DFT results

formula & system & method & result \\
\hline
Mg and V co-doped wurtzite AlN (25% and 12.5% of cation sites, respectively) & relaxed lattice parameters and positions (zero stress), one Al30Mg12V6N48 SQS, no configurational averaging & r²SCAN+rVV10 & N effective coordination number 3.7; mean bond length of nitrogen atoms 1.903 Å \\
layered hexagonal (held flat) AlN with Mg on 16.7% of the cation sites and Ta on 8.33% of the cation sites & clamped to the wurtzite phase's (0001) plane at +2% biaxial strain, one quasi-random Al36Mg8Ta4N48 cell & r²SCAN+rVV10 & N effective coordination number 4.1; mean bond length of nitrogen atoms 1.913 Å \\
rs-Al0.75Sc0.25N with 4.17 cation% In & relaxed lattice parameters and positions (zero stress), one Al34Sc12In2N48 SQS, no configurational averaging & r²SCAN+rVV10 & N effective coordination number 5.8; mean bond length of nitrogen atoms 2.088 Å \\
zinc blende Al0.67Sc0.33N with Ti on 6.25% of the cation sites and compensating vacancies on 2.08% of the cation sites & stress-free, one quasi-random Al28Sc16Ti3N48 cell & r²SCAN+rVV10 & N effective coordination number 3.7; mean bond length of nitrogen atoms 1.950 Å \\
Sr and Ti co-doped wurtzite AlN (4.17% and 4.17% of cation sites, respectively) & relaxed lattice parameters and positions (zero stress), one Al44Sr2Ti2N48 SQS, no configurational averaging & r²SCAN+rVV10 & N effective coordination number 3.8; mean bond length of nitrogen atoms 1.898 Å \\
rs-Al0.83Sc0.17N with 8.33 cation% Lu & relaxed lattice parameters and positions (zero stress), one Al36Sc8Lu4N48 SQS, no configurational averaging & r²SCAN+rVV10 & N effective coordination number 5.8; mean bond length of nitrogen atoms 2.085 Å \\
Hf0.5Zr0.5O2:Nb,N (antipolar Pbca, Nb = 12.5% of cations, N = 6.25% of anions) & relaxed lattice parameters and positions (zero stress), one Hf14Zr14Nb4O60N4 SQS, no configurational averaging & r²SCAN+rVV10 & N effective coordination number 3.8; mean bond length of nitrogen atoms 2.100 Å; O effective coordination number 3.4; mean bond length of oxygen atoms 2.133 Å \\
wz-Al0.75Sc0.25N with Zr and compensating vacancies on 6.25% and 2.08% of the cation lattice sites, respectively & (0001) film, -3% biaxial strain, one Al32Sc12Zr3N48 SQS & r²SCAN+rVV10 & N effective coordination number 3.7; mean bond length of nitrogen atoms 1.919 Å \\